Simulation summary

1. NiPtCu8 (P4/m), +1.6% biaxial strain in the (001) plane: PET-MAD-S 1.6 (machine-learned potential) minimum optical phonon frequency ω_min at the Γ point (imaginary modes negative) 104.5 cm⁻¹
2. NiP₄Ru₄Zn₃ (P-43m): DFT (r2SCAN) minimum optical phonon frequency ω_min at the Γ point (imaginary modes negative) 88.26 cm⁻¹
3. Al₂Sc₃Zn (P4/mmm), +3% biaxial strain in the (110) plane, other dimensions held: DFT (PBEsol) minimum optical phonon frequency ω_min at the Γ point (imaginary modes negative) 107.9 cm⁻¹
4. MgSnO₃ (magnesium metastannate) (P2₁/m), +3% biaxial strain in the (001) plane, other dimensions held: MACE-MPA-0+D3(BJ) (machine-learned potential) minimum optical phonon frequency ω_min at the Γ point (imaginary modes negative) 91.77 cm⁻¹
5. CdHg₃Se₅Zn (Imm2): PET-OMAD-S (machine-learned potential) minimum optical phonon frequency ω_min at the Γ point (imaginary modes negative) 16.92 cm⁻¹
6. CuO₆Sc₃ (P-1), -1.5% biaxial strain in the (010) plane: DFT (r2SCAN) minimum optical phonon frequency ω_min at the Γ point (imaginary modes negative) 150.2 cm⁻¹
7. ZrNbF6 (Fm-3m): SevenNet-l3i5 (machine-learned potential) minimum optical phonon frequency ω_min at the Γ point (imaginary modes negative) 18.39 cm⁻¹
8. AuCuGa2O4 (P-6m2), at 8 GPa: DFT (r2SCAN) minimum optical phonon frequency ω_min at the Γ point (imaginary modes negative) 44.60 cm⁻¹